DFT results

| Compound | Space group | Case | Method | Remark | Result |
|---|---|---|---|---|---|
| an extra Ni atom in amorphous Nb2O5 | - | charge +2, Fermi level at mid-gap, mean over cells' lowest sites | PBEsol on r2SCAN geometries | not checked against measurements; a learned potential made the glass | solution energy relative to bulk Ni -0.37 eV; dissolution energy with respect to a free Ni atom -5.83 eV |
| WSi2 (tungsten disilicide) | I4/mmm, tetragonal | Os-for-Si substitution (Os_Si), chemical-potential range limited by precipitation of the pure elements or by vacancies forming spontaneously, without other compounds as competing phases | DFT-r2SCAN | not checked against measurements; may not be converged with the cell's size | solution energy of Os under W-rich conditions, relative to bulk Os 3.35 eV; solution energy of Os under Si-rich conditions, relative to bulk Os 3.82 eV |
| VN (vanadium mononitride) | P-6m2, hexagonal | Zn-for-vanadium substitution (Zn_V) | optB86b-vdW on r2SCAN geometries | not checked against measurements; a structure wasn't relaxed in its final electronic state | Zn impurity formation energy, referenced to bulk Zn and bulk V 4.80 eV |
| TaN (tantalum mononitride) | P-62m, hexagonal | V_Ta–C complex, the lowest of the inequivalent Ta sites, C next to 1 N, host N displaced off the lattice sites, including the vacancy's formation, C taken from diamond, removed Ta referred to the pure element | PBEsol on rescaled r2SCAN geometries | not checked against measurements; a site further from the vacancy may bind it more | solution energy without ZPE correction 5.73 eV |
| an extra Zn atom in hydrogenated amorphous silicon, with 10% H | - | charge 0, mean over cells' lowest sites | r2SCAN+rVV10 on r2SCAN geometries | not checked against measurements; a learned potential made the glass; the glass settled further in some cells | solution energy relative to bulk Zn -0.19 eV; dissolution energy with respect to a free Zn atom -1.88 eV |
| RhSi (rhodium silicide) | Pnma, orthorhombic | Ti-for-Rh substitution (Ti_Rh), chemical-potential range limited by precipitation of the pure elements or by vacancies forming spontaneously, without other compounds as competing phases | RPBE on r2SCAN geometries | not checked against measurements | solution energy of Ti under Rh-rich conditions, relative to bulk Ti 0.99 eV; solution energy of Ti under Si-rich conditions, relative to bulk Ti -0.59 eV |
| TiC (titanium monocarbide) | Fm-3m, cubic | P in an interstitial position (P_i), lowest-energy site, kick-out configuration with P on the C site, P coordinated by 1 C and 6 Ti, host C displaced from lattice sites, P referenced to P2 gas | PBEsol on rescaled r2SCAN geometries | not checked against measurements; the lowest interstitial has a host atom off its site, which may take a high barrier to reach; in the undisturbed crystal it would dissolve less, bind to vacancies more strongly and perhaps move faster | solution energy without ZPE correction 2.65 eV; ZPE-corrected solution energy (ZPE from r2SCAN) 2.70 eV |
| an extra P atom in amorphous Ta75Si25 | - | relaxed from the largest voids, mean over sites | PBEsol on r2SCAN geometries | not checked against measurements; a learned potential made the glass | solution energy relative to bulk P -1.29 eV |
| CoSi2 (cobalt disilicide) | Fm-3m, cubic | Rh-for-Si substitution (Rh_Si) | DFT-r2SCAN | not checked against measurements | Rh impurity formation energy, referenced to bulk Rh and bulk Si 0.75 eV |
| TiAlN2 | I41/amd | Os on Al's site, an ordered alloy | RPBE on r2SCAN geometries | not checked against measurements | Os impurity formation energy, referenced to bulk Os and bulk Al 3.77 eV |
| In atom dissolved interstitially in amorphous La2Si2O7 | - | charge state +3, EF at midgap, averaged over the lowest-energy site of each cell | DD-PBE0 on r2SCAN geometries | not checked against measurements; a learned potential made the glass | dissolution energy with respect to a free In atom -1.74 eV |
| Al (aluminum) | Fm-3m, cubic | Fe at a substitutional site (Fe_Al) | PBEsol on r2SCAN geometries | not checked against measurements | solution energy of Fe relative to bulk Fe -0.26 eV |